HISS run on HgZn₃Se₄(112̄0) surface [P3m1], 8.1 Å thick finished: calculated smallest direct gap = 2.749 eV
DFT-LDA run on La₃CoAl₃Si₂(101̄0) surface [P6̄2m], 12.2 Å thick finished: work function = 2.9 eV
PET-OMAD-S (machine-learned potential) run on rock salt hafnium nitride [Fm3̄m], substitutional palladium impurity at the hafnium site, 1 of 16 replaced finished: substitution energy = 4.5 eV
r2SCAN+rVV10 run on V₂CdCl₆ [C2/m], 2D sheet, 2 layers thick (remark: not the ground state) finished: cleavage energy = 0.2 J/m²
r2SCAN+SOC run on HgZnS2 [Pna21], (010) surface, 15.9 Å film (remark: doubtful: it includes the strain energy of another functional's geometry) finished: surface energy = 0.3 J/m²
r2SCAN+SOC run on ZrVCu₂Ge₄ [P4mm], substitutional aluminum impurity at the germanium site (next to 4 Cu and 4 V), 1 of 16 replaced (remark: doubtful: it includes the strain energy of another functional's geometry) finished: substitution energy = -0.2 eV
HSE run on Sr2NbO4 [I4/mmm] finished: calculated band gap = 0.0 eV
PET-OMat-S (machine-learned potential) run on Hf₂CoSi₂ [C2/m] (remark: without LO-TO splitting) finished: highest zone-center phonon frequency = 421 cm⁻¹